We ran LDA on Y$_{2}$PTe (space group R$\bar{3}$m) and found that its density of states within about 0.4 eV of the Fermi energy is 0.339 states/eV per atom.
When the Bi$_{\mathrm{Sb}}$ defect in SrPdSb (space group P6$_{3}$/mmc) (1 out of 8) is calculated with PBEsol, the density of states within about 0.4 eV of the Fermi energy is 0.682 states/eV per atom.